When the point defect Zr_Ga in InGaZnO4 (space group No. 10) (Ga and Zn ordered in rows, charge +1, atom: O with 1 Ga at 1.89 Å, 2 Zn at 2.03 to 2.04 Å and 1 Zr at 2.21 Å, 2.2 Å from the defect) is calculated with PBEsol ΔSCF on r²SCAN geometries (remark: such values missed their lab check), the O 1s core-level shift relative to the same site in the perfect crystal is 0.67 eV and the O 1s binding energy minus its site-averaged value in the defect-free lattice is 0.77 eV.